transition-state theory on PBEsol with r²SCAN+rVV10's prefactor predicts that a single Co adatom on Cu(111) with Al in a quarter of its top layer (remark: not checked against measurements; the added element's arrangement is assumed) has an adatom hop rate per path along the easy diffusion direction at 25 °C of 3.4e+10 s⁻¹ and an adatom hop rate per path along the easy diffusion direction at 100 °C of 8e+10 s⁻¹.